Simulation summary

crystal, space group, method, result
LaRh2Ga2, "I4/mmm, #139", r2SCAN meta-GGA, Ga 4s orbital occupancy per atom 1.1; occupied Ga 4s band center relative to the Fermi level -6.94 eV; Ga 4p orbital occupancy per atom 2.1; occupied Ga 4p band center relative to the Fermi level -2.80 eV
Rb3H3P2O8, "C2/m, #12", r2SCAN meta-GGA, "Rb 4p orbital occupancy per atom 6.0; rubidium 4p band centre (filled states only, valence band top at zero) -8.42 eV; H 1s orbital occupancy per atom 0.4; hydrogen 1s band centre (filled states only, valence band top at zero) -7.26 eV; P 3p orbital occupancy per atom 1.1; phosphorus 3p band centre (filled states only, valence band top at zero) -4.65 eV"
Ni8Zn36Ga5, "P-43m, #215", r2SCAN meta-GGA, Ni 3d orbital occupancy per atom 9.1; occupied Ni 3d band center relative to the Fermi level -2.27 eV; Zn 3d orbital occupancy per atom 10; occupied Zn 3d band center relative to the Fermi level -7.97 eV; Ga 4s orbital occupancy per atom 1.4; occupied Ga 4s band center relative to the Fermi level -7.24 eV
LiCuPu2O2Se2, "P-4m2, #115", r2SCAN meta-GGA, "O 2p orbital occupancy per atom 4.7; oxygen 2p band centre (filled states only, valence band top at zero) -4.96 eV; Se 4p orbital occupancy per atom 4.8; selenium 4p band centre (filled states only, valence band top at zero) -3.97 eV"
ScZnGa2, P4/mmm, r2SCAN meta-GGA, Ga 4p orbital occupancy per atom 2.5; occupied Ga 4p band center relative to the Fermi level -3.36 eV
CaY2Pd4Ga2, C2/m, r2SCAN meta-GGA, Ga 4p orbital occupancy per atom 2.5; occupied Ga 4p band center relative to the Fermi level -2.66 eV
Na6BeS4, "P63mc, #186", r2SCAN meta-GGA, "S 3p orbital occupancy per atom 5.2; sulfur 3p band centre (filled states only, valence band top at zero) -1.17 eV"
VCo2Ir, "P4/mmm, #123", r2SCAN meta-GGA, V 3d orbital occupancy per atom 3.9; occupied V 3d band center relative to the Fermi level -2.76 eV; Co 3d orbital occupancy per atom 7.8; occupied Co 3d band center relative to the Fermi level -2.37 eV; Ir 5d orbital occupancy per atom 8.0; occupied Ir 5d band center relative to the Fermi level -3.80 eV
Sr3Ag2Sb4, "C2/m, #12", r2SCAN+rVV10, Ag 4d orbital occupancy per atom 9.9; occupied Ag 4d band center relative to the Fermi level -5.11 eV; Sb 5s orbital occupancy per atom 1.8; occupied Sb 5s band center relative to the Fermi level -9.42 eV; Sb 5p orbital occupancy per atom 4.2; occupied Sb 5p band center relative to the Fermi level -2.61 eV
Sr8AgIn2, C2/m, r2SCAN meta-GGA, Ag 4d orbital occupancy per atom 9.9; occupied Ag 4d band center relative to the Fermi level -4.62 eV; In 5s orbital occupancy per atom 1.7; occupied In 5s band center relative to the Fermi level -5.03 eV; In 5p orbital occupancy per atom 3.8; occupied In 5p band center relative to the Fermi level -0.90 eV
TiNi6In, "P4/mmm, #123", r2SCAN meta-GGA, Ti 3d orbital occupancy per atom 2.9; occupied Ti 3d band center relative to the Fermi level -2.64 eV; Ni 3d orbital occupancy per atom 8.9; occupied Ni 3d band center relative to the Fermi level -1.85 eV; In 5s orbital occupancy per atom 1.3; occupied In 5s band center relative to the Fermi level -6.69 eV
BaSrSb, "P4/nmm, #129", r2SCAN+rVV10, Ba 5p orbital occupancy per atom 6.0; occupied Ba 5p band center relative to the Fermi level -14.42 eV; Sb 5s orbital occupancy per atom 1.8; occupied Sb 5s band center relative to the Fermi level -8.92 eV; Sb 5p orbital occupancy per atom 4.9; occupied Sb 5p band center relative to the Fermi level -2.14 eV
SmDyNBrCl2, C2/m, r2SCAN+rVV10, "Sm 5d orbital occupancy per atom 1.6; samarium 5d band centre (filled states only, valence band top at zero) -2.57 eV; Dy 5d orbital occupancy per atom 1.6; dysprosium 5d band centre (filled states only, valence band top at zero) -2.87 eV; N 2p orbital occupancy per atom 4.1; nitrogen 2p band centre (filled states only, valence band top at zero) -1.09 eV"
Dy2B4C, Immm, r2SCAN meta-GGA, Dy 5d orbital occupancy per atom 2.0; occupied Dy 5d band center relative to the Fermi level -3.42 eV; B 2p orbital occupancy per atom 2.4; occupied B 2p band center relative to the Fermi level -3.95 eV; C 2p orbital occupancy per atom 3.3; occupied C 2p band center relative to the Fermi level -4.70 eV
ScRhIn, "Cmcm, #63", r2SCAN meta-GGA, In 5p orbital occupancy per atom 2.3; occupied In 5p band center relative to the Fermi level -2.76 eV
Mn4CuGaC2, "P-6m2, #187", r2SCAN meta-GGA, Mn 3d orbital occupancy per atom 5.6; occupied Mn 3d band center relative to the Fermi level -2.89 eV; Cu 3d orbital occupancy per atom 9.7; occupied Cu 3d band center relative to the Fermi level -2.93 eV; Ga 4s orbital occupancy per atom 1.2; occupied Ga 4s band center relative to the Fermi level -6.87 eV